Computed values

compound & space group & method & hyperbolic spectral bandwidth Δ(ħω) [eV] & average imaginary part of the interband relative permittivity (800–2500 nm) \\
\hline
BaNi$_{3}$Ga$_{2}$ & C2/m & r2SCAN meta-GGA & 0.00 & 32 \\
ScAuGa$_{2}$ & P4/mmm & r2SCAN meta-GGA & 0.00 & 31 \\